1. MgCdZnO3 (space group P3m1, No. 156), -1% biaxial strain in the (0001) plane: GGA-PBEsol volume 13 Å³ per atom
2. HfTiNb2Se8 (space group C2/m): optPBE-vdW volume 24 Å³ per atom
3. BaLuO6Br (space group P312, No. 149), at 9 GPa: HSE03 calculated band gap 2.8 eV
4. AgHgAsO4 (space group I-4): MACE-MPA-0 (machine-learned potential) volume 18 Å³ per atom